Simulation summary

Na5Cl3Br2 [C2/m] was studied in PBEsol, where its low-frequency dielectric constant equals 6.4.